DFT results

formula	space group	system	theory	remark	CBM effective mass [m0]
cubic P₄Sn₃	P4̄3m, #215	-	LDA	-	0.28
monoclinic C₈H₁₈N₄O₆	P2₁/c, #14	P = 2 GPa	N12	doubtful: the result may have an error that comes from the set-up or the analysis	6.55